Q: What does HSE06 give for ordered Ga0.5Al0.5As [P63mc, #186]?
A: The complexity factor of the holes in HSE06 is 0.8, the hole mass in HSE06, in the lightest direction is 0.44 mₑ, the hole mass in HSE06, in the heaviest direction is 0.87 mₑ, the least vertical distance from the holes' band to the next, near its edge, in HSE06 is 0.05 eV, the assured complexity factor of the holes in HSE06 is 0.8 and the assured density-of-states mass of the holes in HSE06 is 0.46 mₑ.

Task: estimate the r2SCAN result for Ni12W3Ge [P4/mmm, #123].
Answer: net magnetic moment 0.0 μB per atom

Q: What does r2SCAN+U give for Mg13Ni4TcO18 [P4/nmm]?
A: The volume is 9 Å³ per atom.

Q: What does G0W0 from r2SCAN (with r2SCAN's spin-orbit coupling added) give for SnAl2ZnSb4 [I-4, #82]?
A: The calculated least direct gap by G0W0 with spin-orbit coupling is 0.93 eV and the calculated excess of the least direct gap over the band gap by G0W0 with spin-orbit coupling is 0.17 eV.